{"formula": "a shorted capacitor of wurtzite Al0.67Sc0.33N (0001) between Al(111) electrodes", "case": "8 cation planes thick, ordered alloy with zigzag chains of the rarer cation, fcc Al strained to fit the film, abrupt single-domain model, with 1/3 N removed and 1/3 O added for each outermost cation at its top interface", "xc": "RPBE on r²SCAN+rVV10 geometries", "remark": "not checked against measurements; an electrode reconstructed; such voltages were far off in lab checks, mostly with the wrong sign", "internal bias voltage at zero displacement field (top minus bottom electron barrier height) [V]": -0.34}
{"formula": "short-circuited thin-film capacitor of (001)-oriented P4mm PbTiO₃ contacted by the SrO planes of two SrRuO₃(001) electrodes", "case": "17 cation planes thick, ending in TiO2, cubic perovskite SrRuO3 strained to fit the film, abrupt single-domain model, with Hf in place of all the outermost cations at its top interface", "xc": "LDA on r²SCAN+rVV10 geometries", "remark": "not checked against measurements; sensitive to spin; a band edge is near the Fermi level in r2SCAN+rVV10, so carriers may spill into the film; carriers spilled into the film in r2SCAN+rVV10, so barriers and fields reflect a pinned band edge, not the interface; such voltages were far off in lab checks, mostly with the wrong sign", "internal bias voltage at zero displacement field (top minus bottom electron barrier height) [V]": -0.22}
{"formula": "short-circuited W(110)/Hf₀.₅Zr₀.₅O₂(001)/W(110) capacitor with a polar Pca2_1 film", "case": "8 cation planes thick, ordered alloy, bcc W strained to fit the film, abrupt single-domain model, polarization counted from cubic fluorite, with 1/2 O removed and 1/2 F added for each outermost cation at its top interface", "xc": "r²SCAN+rVV10", "remark": "not checked against measurements; such voltages were far off in lab checks, mostly with the wrong sign", "internal bias voltage at zero displacement field (top minus bottom electron barrier height) [V]": -0.18}